Simulation summary

ordered Sn0.5Ge0.5 (100) (P21, No. 4), 12.6 Å film, hydrogen-capped by LDA (remark: doubtful: it includes the strain energy of another functional's geometry) → surface energy relative to the bulk and H2 molecules 0.326 J/m²
SnGe2 (001) (C2/m, No. 12), 8.2 Å film, hydrogen-capped by r2SCAN+rVV10 (remark: doubtful: it includes the strain energy of another functional's geometry) → surface energy relative to the bulk and H2 molecules 0.449 J/m²
Ge2Si (100) (P21, No. 4), 11.7 Å film, hydrogen-capped by r2SCAN → surface energy relative to the bulk and H2 molecules 0.257 J/m²
ordered Si0.5Sn0.5 (001) (I213, No. 199), 10.7 Å film, hydrogen-capped by PET-MAD-S 1.6 (machine-learned potential) → surface energy relative to the bulk and H2 molecules 0.132 J/m²
Sn2GeSi (P-3m1), (10-10) surface, 3.7 Å film, hydrogen-capped by r2SCAN → surface energy relative to the bulk and H2 molecules 0.213 J/m²
ST12 germanium (100), 11.9 Å film, hydrogen-capped by PBEsol → surface energy relative to the bulk and H2 molecules 0.494 J/m²
GeSi5 (100) (Pmn21, No. 31), 7.7 Å film, hydrogen-capped by LDA (remark: doubtful: it includes the strain energy of another functional's geometry) → surface energy relative to the bulk and H2 molecules 0.146 J/m²
Si (elemental silicon) (P21/m, No. 11), (100) surface plane, 14.2 Å film, hydrogen-capped by revTPSS (remark: doubtful: it includes the strain energy of another functional's geometry) → surface energy relative to the bulk and H2 molecules 0.060 J/m²
α-elemental tin (311) (Fd-3m, No. 227), 7.9 Å film, hydrogen-capped by r2SCAN → surface energy relative to the bulk and H2 molecules 0.594 J/m²
Ge5Si (010) (P21/m, No. 11), 6.0 Å film, hydrogen-capped by r2SCAN → surface energy relative to the bulk and H2 molecules 0.287 J/m²
SnGe5 (010) (P21/m, No. 11), 8.2 Å film, hydrogen-capped by rev-vdW-DF2 → surface energy relative to the bulk and H2 molecules 0.488 J/m²
ordered Ge0.4Si0.6 (110) (C2/c, No. 15), 9.4 Å film, hydrogen-capped by r2SCAN → surface energy relative to the bulk and H2 molecules 0.310 J/m²